Simulation summary

InS, sheet; PET-OMAD-S (machine-learned potential); wavenumber of the lowest-lying optical phonon at the Brillouin zone centre (negative if imaginary) 32.44 cm^-1
zinc blende boron phosphide, -3% biaxial strain parallel to (001); MACE-MPA-0 (machine-learned potential); wavenumber of the lowest-lying optical phonon at the Brillouin zone centre (negative if imaginary) 514.2 cm^-1
ordered W$_{0.5}$Mo$_{0.5}$Se$_{2}$ in P-6m2; PBE+D3(BJ); wavenumber of the lowest-lying optical phonon at the Brillouin zone centre (negative if imaginary) 28.47 cm^-1
B$_{4}$P$_{2}$AsSb in Pmm2, uniaxial strain ∥ [001]: +2%; LDA; wavenumber of the lowest-lying optical phonon at the Brillouin zone centre (negative if imaginary) 138.9 cm^-1
GeSi$_{2}$N$_{4}$ in Imma, -0.8% biaxial strain parallel to (001); GFN1-xTB (tight binding); wavenumber of the lowest-lying optical phonon at the Brillouin zone centre (negative if imaginary) 106.5 cm^-1
SSeI4 in Cmmm, at 0.5 GPa; rev-vdW-DF2; wavenumber of the lowest-lying optical phonon at the Brillouin zone centre (negative if imaginary) -157.4 cm^-1
VRuBi$_{2}$O$_{6}$ in P4/mmm; CHGNet 0.3.0 (machine-learned potential); wavenumber of the lowest-lying optical phonon at the Brillouin zone centre (negative if imaginary) -225.4 cm^-1
ordered Sc$_{0.5}$In$_{0.5}$N in R-3m, +2% biaxial strain parallel to (10-10); MACE-MPA-0 (machine-learned potential); wavenumber of the lowest-lying optical phonon at the Brillouin zone centre (negative if imaginary) 75.93 cm^-1
CuTa in P4/nmm; PBE; wavenumber of the lowest-lying optical phonon at the Brillouin zone centre (negative if imaginary) 106.8 cm^-1
BaAl2TiO6 in P4/mmm; MACE-MPA-0 (machine-learned potential); wavenumber of the lowest-lying optical phonon at the Brillouin zone centre (negative if imaginary) -313.1 cm^-1
SrAsFeSnO$_{6}$ in R3; PET-OMat-S (machine-learned potential); wavenumber of the lowest-lying optical phonon at the Brillouin zone centre (negative if imaginary) 65.43 cm^-1
molybdenum disulphide, two-dimensional (2D) nanosheet, uniaxial strain of -0.8% in the sheet plane, transverse to the shortest primitive vector; REBO (force field); wavenumber of the lowest-lying optical phonon at the Brillouin zone centre (negative if imaginary) 282.4 cm^-1
BaLiAs in P-6m2, +2.4% biaxial strain parallel to (0001); SevenNet-l3i5 (machine-learned potential); wavenumber of the lowest-lying optical phonon at the Brillouin zone centre (negative if imaginary) 48.55 cm^-1
niobium diselenide, two-dimensional (2D) nanosheet, in-plane ε$_{xx}$ = ε$_{yy}$ = +1.2%; PBE; wavenumber of the lowest-lying optical phonon at the Brillouin zone centre (negative if imaginary) 120.2 cm^-1
TaTiC$_{2}$ in P4/mmm; MACE-MPA-0 (machine-learned potential); wavenumber of the lowest-lying optical phonon at the Brillouin zone centre (negative if imaginary) 191.7 cm^-1
ordered NaAuTe$_{0.5}$Se$_{0.5}$ in P4mm, under 1.5 GPa pressure; r2SCAN; wavenumber of the lowest-lying optical phonon at the Brillouin zone centre (negative if imaginary) -75.31 cm^-1
AlGaO$_{3}$ in R-3; r2SCAN+D4; wavenumber of the lowest-lying optical phonon at the Brillouin zone centre (negative if imaginary) 185.9 cm^-1
strontium hydride fluoride in F-43m; PBE (remark: doubtful); wavenumber of the lowest-lying optical phonon at the Brillouin zone centre (negative if imaginary) 201.9 cm^-1
titanium monosilicide in Cmmm; PBE; wavenumber of the lowest-lying optical phonon at the Brillouin zone centre (negative if imaginary) 132.0 cm^-1
CaZrO3 in P4mm; AM05; wavenumber of the lowest-lying optical phonon at the Brillouin zone centre (negative if imaginary) 70.14 cm^-1
TiSi2O6 in C2, +1.5% biaxial strain in the (001) plane; rigid-ion Morse (force field); wavenumber of the lowest-lying optical phonon at the Brillouin zone centre (negative if imaginary) 106.2 cm^-1
Ta$_{2}$NbO$_{6}$ in P-3m1, -2.4% biaxial strain parallel to (0001); PBE; wavenumber of the lowest-lying optical phonon at the Brillouin zone centre (negative if imaginary) -322.5 cm^-1
monoclinic sodium hydroxide in P2$_{1}$/m, +1.5% biaxial strain parallel to (010); PBEsol; wavenumber of the lowest-lying optical phonon at the Brillouin zone centre (negative if imaginary) -346.6 cm^-1; mean electronic dielectric constant ε$_{∞}$ 2.426; isotropically averaged refractive index n(λ → ∞) 1.558 [measured: unstrained NaOH (orthorhombic, Cmcm): refractive index = 1.47 (at 589 nm, middle principal value)]
ordered Mg$_{0.5}$Zn$_{0.5}$ in P-6m2; PET-MAD-S 1.6 (machine-learned potential); wavenumber of the lowest-lying optical phonon at the Brillouin zone centre (negative if imaginary) 140.8 cm^-1